Simulation summary

Mg$_{3}$Ti$_{2}$O$_{7}$ [Cmc2$_{1}$, orthorhombic] was studied in DD-r2SCANH, where its DD-r2SCANH minimum direct gap minus fundamental gap equals 0.00 eV.

Within DD-r2SCANH, Si$_{2}$BP [I-42d, tetragonal] is found to have a DD-r2SCANH minimum direct gap minus fundamental gap of 0.00 eV.

α-dilanthanum trisulfide was studied in DD-r2SCANH with spin-orbit coupling, where its DD-r2SCANH minimum direct gap minus fundamental gap equals 0.00 eV.

wurtsalt ZnZrN$_{2}$ was studied in DD-r2SCANH with spin-orbit coupling, where its DD-r2SCANH minimum direct gap minus fundamental gap equals 0.71 eV.

Within DD-r2SCANH with spin-orbit coupling, Sr4Ta2O9 [P-3c1] is found to have a DD-r2SCANH minimum direct gap minus fundamental gap of 0.00 eV.

olivine Lu$_{2}$ZnS$_{4}$ was studied in DD-r2SCANH with spin-orbit coupling, where its DD-r2SCANH minimum direct gap minus fundamental gap equals 0.00 eV.

CsSnS$_{3}$ [P-1, triclinic] was studied in DD-r2SCANH with spin-orbit coupling, where its DD-r2SCANH minimum direct gap minus fundamental gap equals 0.04 eV.

Within DD-r2SCANH with spin-orbit coupling, lead-tin yellow type I (Pb$_{2}$SnO$_{4}$) [P4$_{2}$/mbc, tetragonal] is found to have a DD-r2SCANH minimum direct gap minus fundamental gap of 0.06 eV.

Cs$_{2}$LiNbS$_{4}$ [Fddd, orthorhombic] was studied in DD-r2SCANH with spin-orbit coupling, where its DD-r2SCANH minimum direct gap minus fundamental gap equals 0.00 eV.

Bi6TeO12 [R-3] was studied in DD-r2SCANH with spin-orbit coupling, where its DD-r2SCANH minimum direct gap minus fundamental gap equals 0.28 eV.

Within DD-r2SCANH, K$_{2}$CO$_{3}$ (salt of tartar) [P6$_{3}$/mmc, hexagonal] is found to have a DD-r2SCANH minimum direct gap minus fundamental gap of 0.00 eV.

Within DD-r2SCANH with spin-orbit coupling, SrZn$_{2}$BeO$_{4}$ [I-42m, tetragonal] is found to have a DD-r2SCANH minimum direct gap minus fundamental gap of 0.07 eV.

Within DD-r2SCANH with spin-orbit coupling, La$_{3}$InSe$_{6}$ [Cmc2$_{1}$, orthorhombic] is found to have a DD-r2SCANH minimum direct gap minus fundamental gap of 0.13 eV.

CdAl$_{12}$O$_{19}$ [P6$_{3}$/mmc, hexagonal] was studied in DD-r2SCANH with spin-orbit coupling, where its DD-r2SCANH minimum direct gap minus fundamental gap equals 0.00 eV.

SrZn$_{2}$O$_{3}$ [Immm, orthorhombic] was studied in DD-r2SCANH with spin-orbit coupling, where its DD-r2SCANH minimum direct gap minus fundamental gap equals 0.67 eV.

Within DD-r2SCANH with spin-orbit coupling, RhSbSe [P2$_{1}$3, cubic] is found to have a DD-r2SCANH minimum direct gap minus fundamental gap of 0.36 eV.

Within DD-r2SCANH with spin-orbit coupling, PbSb2O6-type calcium metaantimonate [P-31m, trigonal] is found to have a DD-r2SCANH minimum direct gap minus fundamental gap of 0.30 eV.

In2TeS4 [C2/m] was studied in DD-r2SCANH with spin-orbit coupling, where its DD-r2SCANH minimum direct gap minus fundamental gap equals 0.26 eV.

Within DD-r2SCANH with spin-orbit coupling, K2Ba2O3 [C2/m] is found to have a DD-r2SCANH minimum direct gap minus fundamental gap of 0.40 eV.

Within DD-r2SCANH with spin-orbit coupling, Ba$_{3}$Ge$_{2}$Sb$_{4}$ [P2$_{1}$/c, monoclinic] is found to have a DD-r2SCANH minimum direct gap minus fundamental gap of 0.08 eV.

CaZn$_{3}$O$_{4}$ [Cm, monoclinic] was studied in DD-r2SCANH with spin-orbit coupling, where its DD-r2SCANH minimum direct gap minus fundamental gap equals 0.00 eV.

Within DD-r2SCANH with spin-orbit coupling, Sr$_{3}$Be$_{2}$O$_{5}$ [P2$_{1}$/c, monoclinic] is found to have a DD-r2SCANH minimum direct gap minus fundamental gap of 0.07 eV.

Within DD-r2SCANH with spin-orbit coupling, Sn$_{4}$SiSe$_{6}$ [Cc, monoclinic] is found to have a DD-r2SCANH minimum direct gap minus fundamental gap of 0.16 eV.

RbAgO [I4/mmm, tetragonal] was studied in DD-r2SCANH with spin-orbit coupling, where its DD-r2SCANH minimum direct gap minus fundamental gap equals 0.00 eV.